We ran r2SCAN on the (010) AgAuS4 surface (space group P2/c) (outermost layer Ag, subsurface 2 S) and found that its outer atoms move out from slab middle (Ag) is -1.06 Å.
When the (112) surface of KAgF4 (space group I4/mcm) (ending in F over 2 F) is calculated with r2SCAN, the outer atoms move out from slab middle (F) is -0.12 Å.
We ran r2SCAN on the (001) CaNiZnSi2 surface (space group I-4m2) (outermost layer a half-occupied layer of Ca, subsurface Si) and found that its outer atoms move out from slab middle (Ca) is -0.25 Å.
We ran r2SCAN on the (001) surface of Ni3P (space group Cmcm) (ending in half a plane of NiP over Ni) and found that its outer atoms move out from slab middle (P) is -0.11 Å and its outer atoms move out from slab middle (Ni) is -0.43 Å.